Calculated properties

compound	symmetry	case	functional	remark	ionization potential [eV]
Be2Zn3SSe4	Cm	(010) surface, 3.8 Å slab	r2SCAN	-	6.34
Sc2SbAsSTe5	-	nanosheet	PBEsol	doubtful	4.89